Simulation summary

formula  symmetry  theory  remark  result
wurtzite-derived ZnSiN2  -  HSE06  -  net magnetic moment 0.00 μB per atom
InSiSe3  P-31m, no. 162  r²SCAN  -  net magnetic moment 0.00 μB per atom
Th3AsN3(01-12) surface  R3m, no. 160  r²SCAN  may be polar  surface energy 1.23 J/m²
GdNi2P2(001) surface  I4/mmm, no. 139  r²SCAN  -  surface energy 1.44 J/m²